First-principles data

When amorphous Sn28Ga27In27Zn18 oxide is calculated with r2SCAN+rVV10 (remark: a learned potential made the glass), the harmonic heat capacity (500 K) is 0.478 J/(g K) and the harmonic heat capacity (600 K) is 0.493 J/(g K).
When amorphous Zr86Hf14 oxide is calculated with r2SCAN+rVV10 (remark: a learned potential made the glass), the harmonic heat capacity (500 K) is 0.495 J/(g K) and the harmonic heat capacity (600 K) is 0.511 J/(g K).
When amorphous Si75H20C5 at 2.280 g/cm³ is calculated with r2SCAN+rVV10 (remark: a learned potential made the glass; the alloy has partly unmixed), the harmonic heat capacity (500 K) is 0.938 J/(g K) and the harmonic heat capacity (600 K) is 0.975 J/(g K).
We ran r²SCAN on a-Zr66Pd21N13 (at.%) (remark: a learned potential made the glass) and found that its harmonic heat capacity (100 K) is 0.187 J/(g K), its harmonic heat capacity (150 K) is 0.229 J/(g K), its harmonic heat capacity (200 K) is 0.251 J/(g K), its harmonic heat capacity (250 K) is 0.264 J/(g K), its harmonic heat capacity (300 K) is 0.273 J/(g K) and its harmonic heat capacity (400 K) is 0.282 J/(g K).
When a-As25Te49Se26 (at.%) is calculated with r2SCAN+rVV10 (remark: a learned potential made the glass), the harmonic heat capacity (500 K) is 0.242 J/(g K) and the harmonic heat capacity (600 K) is 0.243 J/(g K).
We ran r2SCAN+rVV10 on a-C83Si10N7 (3.096 g/cc) (remark: a learned potential made the glass; the glass is under strong stress) and found that its harmonic heat capacity (100 K) is 0.0935 J/(g K), its harmonic heat capacity (150 K) is 0.224 J/(g K), its harmonic heat capacity (200 K) is 0.377 J/(g K), its harmonic heat capacity (250 K) is 0.534 J/(g K), its harmonic heat capacity (300 K) is 0.684 J/(g K) and its harmonic heat capacity (400 K) is 0.944 J/(g K).
When amorphous Si44Ge16Se26Te14 is calculated with r2SCAN+rVV10 (remark: a learned potential made the glass), the harmonic heat capacity (500 K) is 0.382 J/(g K) and the harmonic heat capacity (600 K) is 0.387 J/(g K).
We ran r2SCAN+rVV10 on a-ZnO–Al2O3 (88.9 mol% ZnO, 11.1 mol% Al2O3) (remark: a learned potential made the glass) and found that its harmonic heat capacity (500 K) is 0.625 J/(g K) and its harmonic heat capacity (600 K) is 0.645 J/(g K).